Computed values

At the r2SCAN level, GGG garnet shows a density of 7.10 g cm⁻³, a decomposition energy ΔEd (compound minus competing phases) of -44 meV atom⁻¹ and an atomization energy per atom of 5.79 eV atom⁻¹. Experimentally, it has a density of 7.05 g/cm³ (garnet, single crystal).
According to r2SCAN, CaNi2As2 (I4/mmm) has a resistivity ρ at 300 K of 25.4 μΩ cm.
According to r2SCAN+rVV10, the (201) surface of PtSiS (P213) (remark: may be polar) has a specific surface energy of 1.77 J m-2.
According to r2SCAN, rhombohedral W4V (R-3m, #166) has a K0 of 296 GPa.
At the HSE06 level, orthorhombic Ga2Se5 (P21212, #18) shows a calculated Eg (direct) of 1.90 eV and a calculated band-gap energy (incl. SOC) of 1.87 eV.
According to r2SCAN, tetragonal Nb2TiC3(110) surface (I4/mmm, #139) has a specific surface energy of 1.65 J m-2.
According to HSE06, trigonal PbSrTl2Si2Te6 (P-31c, #163) has a calculated Eg (direct) of 1.66 eV.
According to r2SCAN+U, orthorhombic MnCdO3 (Pnma, #62) has a density of 6.94 g cm⁻³ and a decomposition energy ΔEd (compound minus competing phases) of 83 meV atom⁻¹.